Simulation summary

iridium thermal ALD on the Ir(211) surface by alternating Ir(CH2CHCH2)(CO)3 and H2O pulses, doses: 10 Pa for 2 s then 100 Pa for 10 s, with 5 s purges / a mean-field microkinetic model on RPBE//rev-vdW-DF2 (worse than guessing on published processes) (remark: this model missed its lab check; every site acts as a step edge in the model; the precursor already loosens a ligand as it lands; the model has no sink for the precursor's carbon, so any that stays limits growth; self-limited growth; growth that counts as self-limited may still rise with the dose) / net GPC (Ir, 300 °C): 7.8 atoms/nm² / net GPC (Ir, 400 °C): 7.8 atoms/nm²